1. Tutton's salt Rb₂Fe(SO₄)₂·6H₂O: r²SCAN+U stiffness matrix element C44 9.5 GPa, stiffness matrix element C55 14.0 GPa, stiffness matrix element C66 6.9 GPa, stiffness matrix element C15 -6.6 GPa, stiffness matrix element C25 1.1 GPa, stiffness matrix element C35 -3.3 GPa
2. YFeCoP₂ (yttrium iron cobalt phosphide) (I4̄m2): DFT-r2SCAN closest Co–P contact distance 2.22 Å, closest Fe–P contact distance 2.22 Å, closest Y–P contact distance 2.99 Å
3. BPSe₄ (P222): r²SCAN + SOC valence-band spin-splitting energy 0.00 meV, spin splitting of the conduction band 0.00 meV, coefficient α of the linear-in-k spin splitting in the conduction band 0.09 eV Å
4. LaCuSnSe₃ (lanthanum copper tin selenide) (Cmcm): r²SCAN+rVV10 shifted to the HSE06 gap index of refraction for a-polarized light (589 nm) 4.12, refractive index for 589 nm light polarised parallel to the b-axis 3.91, RI at 589 nm (along c) 3.57